Pb substituting for Al (site 1 of 2) in LiHAlPO5 (P-1) (1 in 4) was studied in r²SCAN+rVV10, where its calculated widest band gap in the vicinity of the Fermi level equals 3.738 eV and its calculated energy of the lowest unoccupied state relative to the highest occupied state equals 0.300 eV.
Within r2SCAN, the (010) surface of Pd2Sn (Pnma) (8.7 Å film) is found to have a calculated VBM–CBM gap of 0.00 eV. When bulk Pd2Sn (C37, Pnma) is measured, the band gap is 0 eV (a metal, no gap).
A sheet of CdSn5O6 (Pm) (2 layers) was studied in PBEsol+D3(BJ) (remark: doubtful), where its ionization energy equals 3.89 eV.
Mg substituting for Pd in B2 PdCu (Pm-3m) (25% Mg) was studied in mBEEF, where its density of states within about 0.4 eV of the Fermi energy equals 0.311 states/eV per atom.